Simulation summary

HCl on AlN(0001) with the top Al atoms 75% NH2- and 25% NH3-covered, intact molecule, surface coverage 1.00 nm^-2 by ωB97M-V//r2SCAN+rVV10 (remark: not checked against measurements; the slab has an unscreened polarization field; at best metastable, as a reacted form is lower in r2SCAN+rVV10) => adsorption energy (negative if bound) -0.16 eV
InI3 on unpassivated, bare Cu(111), intact molecule, surface coverage 1.14 nm^-2 by r2SCAN+rVV10 in VASP (remark: this method missed its lab check; partly dissociated, with a bond stretched by over 18%; counts from the monomer, though the vapour can be largely dimers; at best metastable, as a reacted form is lower in r2SCAN+rVV10) => adsorption energy (negative if bound) -3.34 eV
H2O2 on TiN(111) capped by 1 ML O in the N lattice sites of the next layer, intact molecule, surface coverage 1.08 nm^-2 by r2SCAN+rVV10 (remark: not checked against measurements; an idealized termination; at best metastable, as a reacted form is lower in r2SCAN+rVV10) => adsorption energy (negative if bound) -0.39 eV
I2 on the Si-terminated (10-12) surface of NbSi2 by RPBE//rev-vdW-DF2 (remark: the same calculation in rev-vdW-DF2 missed its lab check; some starts fell apart, so it may be short-lived) => adsorption energy (negative if bound) -0.29 eV, formation energy (against HI(g) and H2(g)) -0.21 eV